PBEsol+D3(BJ) gives gamma-InSe (space group R3m) a V/N of 27.9 Å3/atom.

PBEsol gives La2Zn4AlGa3 (space group #21) a shear modulus (VRH average) of 47.40 GPa, a polycrystalline Young's modulus (Hill) of 119.0 GPa, a Hill-averaged Poisson ratio of 0.256, a longitudinal sound speed in the polycrystalline material of 4.619 km s⁻¹, a transverse sound velocity v_t of the polycrystalline aggregate of 2.647 km s⁻¹ and a Debye temperature (elastic) of 327.9 K.

HSE06 gives BeCdGe2As4 (space group #121) a calculated min. direct gap of 0.308 eV.

WC predicts that Ba4Se3Te (space group #139) has a V/N of 37.1 Å3/atom.